With HISS, we obtain for PtRh in Pmmn a volume per atom of 14.2 A^3/atom. Calculations on La$_2$Pd$_2$GeAs in P$\bar{6}$m2 (at 2 GPa) with PET-OMAD-S (machine-learned potential) yield a lowest zone-center optical phonon frequency (negative if imaginary) of -49.61 1/cm. With WC, we obtain for LaPdZnSi$_2$ in I$\bar{4}$m2 (on the lattice of LaPdZnGe2) a theoretical bandgap energy of 0.00 eV. With SG4, we obtain for BeZnTe$_2$ in Pmn2$_1$ a ΔH$_f$ of -0.32 eV atom⁻¹. With HISS, we obtain for HfRh$_2$Ga in I4/mmm (remark: without LO-TO splitting) a highest Γ-point phonon frequency of 208 1/cm. With r²SCAN, we obtain for Li$_2$HfWO$_6$ in R$\bar{3}$ a ΔH$_f$ of -2.79 eV atom⁻¹. With AM05, we obtain for Zn6S5O in Pm a ΔH$_f$ of -0.89 eV atom⁻¹. With LDA, we obtain for magnesium carbodiimide (MgCN$_2$) in R$\bar{3}$m (at 4 GPa) an average electron effective mass of 0.89 mₑ.